DFT results

Formula; System; Method; Remark; Result
Ir(acac)(CO)2_ad → Ir(CH3C(O)CC(CH3)O)(CO)2_ad + H_ad on iridium (211) bearing 7.7 preadsorbed NH per nm²; 1.82 nm² cell, acac: acetylacetonate; RPBE//rev-vdW-DF2; "it may split as it lands; the barrier may be far too high, as the path may not begin at the reactant's lowest pose; the reactant is unbound in this method, so this means little"; energy barrier for the surface reaction from the adsorbed initial state 0.73 eV
*CH3OH → *CH2OH + *H on Ru(10-15) predosed with oxygen to 8.9 atoms nm⁻²; 1.35 nm² surface supercell; RPBE//rev-vdW-DF2; "the layer rearranges into a higher form than its reference, and a lower one may exist; the search may have missed a lower arrangement of the layer"; "energy barrier for the surface reaction from the adsorbed initial state 0.95 eV; activation barrier for the back reaction starting from separately adsorbed products 0.16 eV; ΔEa,app (covered − clean), with gas-phase reference states 0.36 eV"
the reaction HCHO* → CH2* + O* on Mo(110) precovered with 12.5 CO per nm²; 1.12 nm² cell; optB88-vdW//rev-vdW-DF2; the same calculation in rev-vdW-DF2 missed its lab check on clean surfaces' barriers; "energy barrier for the surface reaction from the adsorbed initial state 0.96 eV; activation barrier for the back reaction starting from separately adsorbed products 2.08 eV; ΔEa,app (covered − clean), with gas-phase reference states 2.09 eV"
reaction Ru(acac)2(CO)2* → Ru(acac)2(CO)* + CO* on Al-terminated RuAl(100) precovered with 11.2 H per nm²; 1.61 nm² cell, acac: acetylacetonate; optB88-vdW//rev-vdW-DF2; the same calculation in rev-vdW-DF2 missed its lab check on clean surfaces' barriers; energy barrier for the surface reaction from the adsorbed initial state 1.01 eV